First-principles data

CrMnK3O8 (R3m) by DFT-r2SCAN → averaged K self-IFC 38 N/m, averaged Mn self-IFC 1137 N/m, averaged Cr self-IFC 1003 N/m, averaged O self-IFC 270 N/m
Ga3LaBaO7 (Cmm2) by DFT-r2SCAN → averaged Ba self-IFC 107 N/m, averaged La self-IFC 168 N/m, averaged Ga self-IFC 382 N/m, averaged O self-IFC 212 N/m
VAgOF4 (P21/c) by DFT-r2SCAN → averaged Ag self-IFC 49 N/m, averaged V self-IFC 714 N/m, averaged O self-IFC 279 N/m, averaged F self-IFC 143 N/m
AlCuP2S6 (R3) by r2SCAN+rVV10 → averaged Cu self-IFC 94 N/m, averaged Al self-IFC 121 N/m, averaged P self-IFC 374 N/m, averaged S self-IFC 166 N/m
cesium heptafluoroxenate(VI) (P213) by DFT-r2SCAN → averaged Cs self-IFC 25 N/m, averaged Xe self-IFC 701 N/m, averaged F self-IFC 109 N/m
V2LuO6 (P-1) by r2SCAN+U → averaged Lu self-IFC 216 N/m, averaged V self-IFC 507 N/m, averaged O self-IFC 234 N/m
3R-MoTe2 (R3m) by r2SCAN+rVV10 → averaged Mo self-IFC 271 N/m, averaged Te self-IFC 161 N/m
MoO8P2 (C2/m) by r2SCAN+rVV10 → averaged Mo self-IFC 765 N/m, averaged P self-IFC 970 N/m, averaged O self-IFC 374 N/m